Computed values

Q: What does r2SCAN give for BaRh6Ge4 (P-6m2)?
A: The average Bader volume of Ba is 21.5 Å³, the average Bader volume of Rh is 16.8 Å³ and the average Bader volume of Ge is 13.7 Å³.

Task: estimate the r2SCAN+rVV10 result for Na2TiCl6 (R-3).
Answer: average Bader volume of Na 9.3 Å³, average Bader volume of Ti 8.2 Å³ and average Bader volume of Cl 31.1 Å³

Q: What does r2SCAN give for double perovskite Ba2ZnMoO6?
A: The average Bader volume of Ba is 21.1 Å³, the average Bader volume of Zn is 8.8 Å³, the average Bader volume of Mo is 8.3 Å³ and the average Bader volume of O is 12.4 Å³.

Task: estimate the r2SCAN result for NbW4 (C2/m).
Answer: average Bader volume of Nb 13.8 Å³ and average Bader volume of W 16.8 Å³

Task: estimate the r2SCAN result for Ta2FeB2 (Immm).
Answer: average Bader volume of Ta 12.6 Å³, average Bader volume of Fe 11.1 Å³ and average Bader volume of B 9.8 Å³

Q: What does r2SCAN give for SrCu5Ge2 (Immm)?
A: The average Bader volume of Sr is 17.7 Å³, the average Bader volume of Cu is 14.8 Å³ and the average Bader volume of Ge is 18.8 Å³.

Task: estimate the r2SCAN+rVV10 result for Ba8Rh3Pt (R-3m).
Answer: average Bader volume of Ba 41.5 Å³, average Bader volume of Rh 40.9 Å³ and average Bader volume of Pt 42.3 Å³

Q: What does r2SCAN give for KCu2Se2 (I4/mmm)?
A: The average Bader volume of K is 20.9 Å³, the average Bader volume of Cu is 13.3 Å³ and the average Bader volume of Se is 29.8 Å³.

Q: What does r2SCAN give for Th2RuIr3Si4 (P-4m2)?
A: The average Bader volume of Th is 20.2 Å³, the average Bader volume of Ru is 18.4 Å³, the average Bader volume of Ir is 22.9 Å³ and the average Bader volume of Si is 11.4 Å³.

Q: What does r2SCAN+rVV10 give for LiAg2RhBr6 (R3)?
A: The average Bader volume of Li is 3.9 Å³, the average Bader volume of Ag is 19.7 Å³, the average Bader volume of Rh is 14.7 Å³ and the average Bader volume of Br is 32.0 Å³.

Q: What does r2SCAN give for Sr6CaMg2 (C2/m)?
A: The average Bader volume of Sr is 41.7 Å³, the average Bader volume of Ca is 30.6 Å³ and the average Bader volume of Mg is 68.4 Å³.

Q: What does r2SCAN give for ZrMnP (Pnma)?
A: The average Bader volume of Zr is 13.5 Å³, the average Bader volume of Mn is 12.3 Å³ and the average Bader volume of P is 18.6 Å³.